First-principles data

At the RPBE level, the (101) surface of ErPdGa (space group Pnma) (remark: on (101), next to Er, at a higher saddle than the lowest, with the bond at 1.50 Å) shows an E_TS for O2 dissociation in RPBE of -3.32 eV.
According to RPBE, the (10-10) surface of Cu7Ge (space group P-6m2) (remark: on the Cu side of (10−10), next to Cu, at a higher saddle than the lowest, with the bond at 1.38 Å) has an E_TS for O2 dissociation in RPBE of -0.179 eV.
According to RPBE, the (01-11) surface of Pt2Ga3 (space group P-3m1) (remark: on (01−11), next to Ga, at a higher saddle than the lowest, with the bond at 1.36 Å) has an E_TS for O2 dissociation in RPBE of 0.07 eV.